DFT results

orthorhombic LaYCo<sub>2</sub> in Amm2, #38, neutral Y antisite on the La site, 28 atoms per supercell, pure elements as reference
functional: MACE-MPA-0 (machine-learned potential)
formation energy: -0.28 eV

BaNiSn in P213, (001) surface, 10.3 Å film
functional: hybrid DFT (HSE06)
calculated band gap: 0.00 eV

hexagonal ordered GaTe<sub>0.5</sub>Se<sub>0.5</sub> in P6<sub>3</sub>mc, #186, +0.8% biaxial strain in the (0001) plane
functional: rev-vdW-DF2
lattice constant a: 3.987 Å
lattice constant c: 16.38 Å

CsFeMo2O8 in P-3, Cs(i) (q = 0) defect, vs. pure elements, 36 atoms/cell
functional: hybrid DFT (HSE06)
remark: not the ground state; doubtful: it includes the strain energy of another functional's geometry
formation energy: -0.77 eV

orthorhombic TiMoSiGe in Pmm2, #25, Bi atom occupying a Ge lattice site, 1 in every 8 substituted
functional: hybrid DFT (HSE06)
density of states within about 0.4 eV of the Fermi level: 0.440 states/eV per atom

WCoNi2Si5 in P3m1, (11-20) surface, 7.5 Å film
functional: DFT (PBEsol)
density of states within about 0.2 eV of the Fermi level: 0.492 states/eV per atom

monoclinic ordered Ga<sub>0.75</sub>Al<sub>0.25</sub>As in P2<sub>1</sub>, #4, neutral Ga interstitial, 64 atoms per supercell, pure elements as reference
functional: r²SCAN+D4
remark: doubtful: it includes the strain energy of another functional's geometry
formation energy: 2.42 eV

orthorhombic ordered Mg<sub>2</sub>RuAl<sub>0.75</sub>In<sub>0.25</sub> in Imm2, #44
functional: PET-OMat-S (machine-learned potential)
shear modulus (Hill average): 33.05 GPa
Young's modulus (Hill average): 87.36 GPa
highest zone-centre vibration of the computed cell: 358.2 cm⁻¹
energy of mixing from Mg2RuIn and Mg2RuAl in the P63/mmc structure: 6.367 meV/atom
Poisson's ratio (Hill average): 0.322
longitudinal speed of sound in a polycrystal: 5.281 km/s